{"compound": "MgCoSiO4", "space_group": "Pnma", "method": "r²SCAN+U", "F_vib including zero-point energy at 50 K [meV atom⁻¹]": 83, "F_vib including zero-point energy at 100 K [meV atom⁻¹]": 82, "F_vib including zero-point energy at 200 K [meV atom⁻¹]": 76, "F_vib including zero-point energy at 298 K [meV atom⁻¹]": 63, "F_vib including zero-point energy at 600 K [meV atom⁻¹]": -7, "F_vib including zero-point energy at 1000 K [meV atom⁻¹]": -155}
{"compound": "MgCr₅S₈", "space_group": "#119", "method": "DFT (r2SCAN)", "F_vib including zero-point energy at 50 K [meV atom⁻¹]": 46, "F_vib including zero-point energy at 100 K [meV atom⁻¹]": 45, "F_vib including zero-point energy at 200 K [meV atom⁻¹]": 34, "F_vib including zero-point energy at 298 K [meV atom⁻¹]": 13, "F_vib including zero-point energy at 600 K [meV atom⁻¹]": -90, "F_vib including zero-point energy at 1000 K [meV atom⁻¹]": -285}
{"compound": "colquiriite-type LiCaCrF₆", "method": "r²SCAN+U", "F_vib including zero-point energy at 50 K [meV atom⁻¹]": 56, "F_vib including zero-point energy at 100 K [meV atom⁻¹]": 55, "F_vib including zero-point energy at 200 K [meV atom⁻¹]": 45, "F_vib including zero-point energy at 298 K [meV atom⁻¹]": 27, "F_vib including zero-point energy at 600 K [meV atom⁻¹]": -67, "F_vib including zero-point energy at 1000 K [meV atom⁻¹]": -249}
{"compound": "Ca₂(AsO₄)Cl", "space_group": "#57", "method": "DFT (r2SCAN)", "F_vib including zero-point energy at 50 K [meV atom⁻¹]": 62, "F_vib including zero-point energy at 100 K [meV atom⁻¹]": 60, "F_vib including zero-point energy at 200 K [meV atom⁻¹]": 49, "F_vib including zero-point energy at 298 K [meV atom⁻¹]": 29, "F_vib including zero-point energy at 600 K [meV atom⁻¹]": -67, "F_vib including zero-point energy at 1000 K [meV atom⁻¹]": -250}
{"compound": "NiCo₃O₈", "space_group": "#166", "method": "r²SCAN+U+rVV10", "F_vib including zero-point energy at 50 K [meV atom⁻¹]": 86, "F_vib including zero-point energy at 100 K [meV atom⁻¹]": 85, "F_vib including zero-point energy at 200 K [meV atom⁻¹]": 80, "F_vib including zero-point energy at 298 K [meV atom⁻¹]": 70, "F_vib including zero-point energy at 600 K [meV atom⁻¹]": 8, "F_vib including zero-point energy at 1000 K [meV atom⁻¹]": -129}
{"compound": "BaMn(SeO₄)₂", "space_group": "#148", "method": "r²SCAN+U", "F_vib including zero-point energy at 50 K [meV atom⁻¹]": 68, "F_vib including zero-point energy at 100 K [meV atom⁻¹]": 66, "F_vib including zero-point energy at 200 K [meV atom⁻¹]": 53, "F_vib including zero-point energy at 298 K [meV atom⁻¹]": 33, "F_vib including zero-point energy at 600 K [meV atom⁻¹]": -64, "F_vib including zero-point energy at 1000 K [meV atom⁻¹]": -247}
{"compound": "BaCrSe₂F", "space_group": "#11", "method": "DFT (r2SCAN)", "F_vib including zero-point energy at 50 K [meV atom⁻¹]": 31, "F_vib including zero-point energy at 100 K [meV atom⁻¹]": 27, "F_vib including zero-point energy at 200 K [meV atom⁻¹]": 6, "F_vib including zero-point energy at 298 K [meV atom⁻¹]": -25, "F_vib including zero-point energy at 600 K [meV atom⁻¹]": -163, "F_vib including zero-point energy at 1000 K [meV atom⁻¹]": -406}
{"compound": "calcium hypophosphite", "space_group": "#15", "method": "r²SCAN+rVV10", "F_vib including zero-point energy at 50 K [meV atom⁻¹]": 145, "F_vib including zero-point energy at 100 K [meV atom⁻¹]": 143, "F_vib including zero-point energy at 200 K [meV atom⁻¹]": 134, "F_vib including zero-point energy at 298 K [meV atom⁻¹]": 119, "F_vib including zero-point energy at 600 K [meV atom⁻¹]": 50, "F_vib including zero-point energy at 1000 K [meV atom⁻¹]": -86}
{"compound": "LaBiV₂O₈", "space_group": "#119", "method": "DFT (r2SCAN)", "F_vib including zero-point energy at 50 K [meV atom⁻¹]": 65, "F_vib including zero-point energy at 100 K [meV atom⁻¹]": 63, "F_vib including zero-point energy at 200 K [meV atom⁻¹]": 50, "F_vib including zero-point energy at 298 K [meV atom⁻¹]": 30, "F_vib including zero-point energy at 600 K [meV atom⁻¹]": -68, "F_vib including zero-point energy at 1000 K [meV atom⁻¹]": -254}
{"compound": "boron oxide-I", "method": "DFT (r2SCAN)", "F_vib including zero-point energy at 50 K [meV atom⁻¹]": 133, "F_vib including zero-point energy at 100 K [meV atom⁻¹]": 132, "F_vib including zero-point energy at 200 K [meV atom⁻¹]": 128, "F_vib including zero-point energy at 298 K [meV atom⁻¹]": 119, "F_vib including zero-point energy at 600 K [meV atom⁻¹]": 67, "F_vib including zero-point energy at 1000 K [meV atom⁻¹]": -47}
{"compound": "Rb₂CrF₅", "space_group": "#62", "method": "r²SCAN+U", "F_vib including zero-point energy at 50 K [meV atom⁻¹]": 44, "F_vib including zero-point energy at 100 K [meV atom⁻¹]": 40, "F_vib including zero-point energy at 200 K [meV atom⁻¹]": 23, "F_vib including zero-point energy at 298 K [meV atom⁻¹]": -3, "F_vib including zero-point energy at 600 K [meV atom⁻¹]": -124, "F_vib including zero-point energy at 1000 K [meV atom⁻¹]": -342}
{"compound": "Al2Mo3O12", "space_group": "Pbcn", "method": "DFT (r2SCAN)", "F_vib including zero-point energy at 50 K [meV atom⁻¹]": 80, "F_vib including zero-point energy at 100 K [meV atom⁻¹]": 78, "F_vib including zero-point energy at 200 K [meV atom⁻¹]": 69, "F_vib including zero-point energy at 298 K [meV atom⁻¹]": 53, "F_vib including zero-point energy at 600 K [meV atom⁻¹]": -28, "F_vib including zero-point energy at 1000 K [meV atom⁻¹]": -190}